{"compound": "BeGe₂₀Si₁₀N₄₀", "space_group": "Pm, monoclinic", "method": "r²SCAN", "total magnetic moment per atom [Bohr magnetons per atom]": 0.00}
{"compound": "Sn₂RbCsI₄Br₂", "space_group": "P2₁, monoclinic", "method": "r2SCAN+rVV10", "total magnetic moment per atom [Bohr magnetons per atom]": 0.00}
{"compound": "CsGdO2", "space_group": "R-3m", "method": "HSE", "total magnetic moment per atom [Bohr magnetons per atom]": 0.00}
{"compound": "SnNbRh₂", "space_group": "I4/mmm, tetragonal", "method": "r²SCAN", "remark": "the magnetic order is undecided", "total magnetic moment per atom [Bohr magnetons per atom]": 0.14}
{"compound": "ZrThN₂", "space_group": "R-3m, rhombohedral", "method": "r²SCAN", "total magnetic moment per atom [Bohr magnetons per atom]": 0.00}
{"compound": "high-pressure cubic PdF₂", "method": "HSE", "total magnetic moment per atom [Bohr magnetons per atom]": 0.00}
{"compound": "ZrCuKTeSe₂", "space_group": "P2₁/m, monoclinic", "method": "r²SCAN", "total magnetic moment per atom [Bohr magnetons per atom]": 0.00}
{"compound": "AlGaBeO₄", "space_group": "Imma, orthorhombic", "method": "r²SCAN", "total magnetic moment per atom [Bohr magnetons per atom]": 0.00}
{"compound": "GaPt₄Ir₂Th₂", "space_group": "C2, monoclinic", "method": "r²SCAN", "total magnetic moment per atom [Bohr magnetons per atom]": 0.00}
{"compound": "OsW₃Hf₂", "space_group": "R-3m, rhombohedral", "method": "r²SCAN", "total magnetic moment per atom [Bohr magnetons per atom]": 0.00}
{"compound": "SnTaHfB₃", "space_group": "Cmcm, orthorhombic", "method": "r²SCAN", "total magnetic moment per atom [Bohr magnetons per atom]": 0.00}
{"compound": "AgCuInGaS4", "space_group": "I-4", "method": "r2SCAN+rVV10", "total magnetic moment per atom [Bohr magnetons per atom]": 0.00}